Formula	Space group	Method	Remark	ΔH$_{f}$ [eV/atom]
Sn$_{4}$Cd$_{3}$HgSe$_{8}$	R3m	LDA	doubtful: it includes the strain energy of another functional's geometry	-0.25
Co2NiAl3	P3m1	r2SCAN	doubtful	-0.17
ZrPt$_{2}$S$_{2}$Se$_{4}$	P3m1	HSE06+D3(BJ)	doubtful: it includes the strain energy of another functional's geometry	-0.87
Hf$_{4}$PtS$_{10}$	C2/m	r2SCAN+D3(BJ)	-	-1.58